Calculated properties

PBEsol at r²SCAN's lattice gives the complex formed by a substitutional Al impurity at the Si site and interstitial F in 4H-silicon carbide (4H polytype, charge 0, Cs symmetry, local vibrational mode: the 2nd highest of 4, mostly of atoms other than the defect's F and Al, in a phonon gap) (remark: its lab check passed, but had no case like this) a harmonic wavenumber of 700 cm^-1.
PBEsol gives the band of the B-Cl stretch of Cl bonded to B and Ru (mixed with the Ru-B stretch of B bonded to two Cl and three Ru; one mode per cell) at the reacting site after the step BCl3 → BCl2* + Cl* on clean (0001) surface of ruthenium (cell area 1.0 nm²) (remark: such values missed their lab check in r2SCAN+rVV10; the product may have lower forms) a harmonic wavenumber of 600 cm^-1.